FeCo2Rh in Pnma was studied in PET-OMat-S (machine-learned potential), where its shear modulus (Hill average) equals 76.97 GPa, its Young's modulus (Hill average) equals 82.78 GPa, its energy relative to the I-4m2 structure equals 9.97 meV/atom, its Poisson's ratio (Hill average) equals -0.462, its longitudinal speed of sound in a polycrystal equals 3.449 km/s and its transverse speed of sound in a polycrystal equals 2.798 km/s.

Within PET-MAD-S 1.6 (machine-learned potential), Hg2 Mg1 Se1 Te2 in P3m1, #156 is found to have a bulk modulus of 41 GPa.

NaCl-type zinc(II) sulfide was studied in LDA, where its density of states within about 0.2 eV of the Fermi level equals 0.271 states/eV per atom and its mean Fermi velocity equals 3.755 10⁵ m/s.

RbY2TlSe4 in P-6m2 was studied in PET-OMAD-S (machine-learned potential), where its volume equals 28.7 Å³ per atom.